First-principles data

With r2SCAN meta-GGA, we obtain for TbAu₂Si₂ (I4/mmm, No. 139) a spectral bandwidth of optical hyperbolicity of 0.00 eV, a CIELAB chroma of 1, a L* of 75.5, a color coordinate a* of -1, a b* (yellowness/blueness) of -1 and a lowest principal plasma energy of 5.07 eV.
With r2SCAN meta-GGA, we obtain for Sc₄CoRu (I422, No. 97) a cell volume per atom of 19.2 Å3/atom.
With r2SCAN+U, we obtain for the (113) surface of Sr₄Mn₃O₁₀ (Cmce, No. 64) a surface energy of 1.05 J m⁻².
With r2SCAN+U, we obtain for CrTiSbO6 (P42nm) (remark: without LO-TO splitting) a top zone-centre optical mode of 798 cm-1.
With r2SCAN meta-GGA, we obtain for Mg₂MnGa₃ (R-3m, No. 166) a largest atom-resolved magnetic moment of 3.07 μ_B, a saturation magnetization of 0.00 T, an abs((N_↑ − N_↓)/(N_↑ + N_↓)) at E_F of 0.00 % and an energy of the lowest non-ferromagnetic order relative to the ferromagnetic state of -76 meV per magnetic atom.
Calculations on Ti₂SnO₆ (P-31m, No. 162) with r2SCAN meta-GGA (remark: without LO-TO splitting) yield a top zone-centre optical mode of 742 cm-1.
With rev-vdW-DF2, we obtain for Th₂IrBr₂ (R-3m, No. 166) an E_form of -1.37 eV atom⁻¹.
Calculations on the (0001) surface of Rh₃In₂S₂ (R-3m, No. 166) with r2SCAN+rVV10 yield a surface energy of 0.99 J m⁻².